First-principles data

Within LDA, BaCaCuIn [R3m] (remark: doubtful: it includes the strain energy of another functional's geometry) is found to have a ΔEf of -0.17 eV/atom.